{"compound": "tetragonal Ca2MgRh5Si2", "space_group": "P4/mbm", "method": "r2SCAN", "unscreened free-carrier plasma energy ħω_p [eV]": 3.48, "minimum Drude plasma frequency over polarization directions [eV]": 2.87, "lowest plasmon energy ħω_pl [eV]": 12.93, "plasmonic quality factor −ε1/ε2 at 633 nm": 0.27, "total solar absorptance of an opaque surface [%]": 43, "luminous transmittance T_lum for a 10 nm thin film [%]": 30}
{"compound": "BaScPd", "space_group": "P4/nmm", "method": "r2SCAN", "unscreened free-carrier plasma energy ħω_p [eV]": 2.60, "minimum Drude plasma frequency over polarization directions [eV]": 1.69, "lowest plasmon energy ħω_pl [eV]": 8.87, "plasmonic quality factor −ε1/ε2 at 633 nm": 0.57, "total solar absorptance of an opaque surface [%]": 47, "luminous transmittance T_lum for a 10 nm thin film [%]": 50}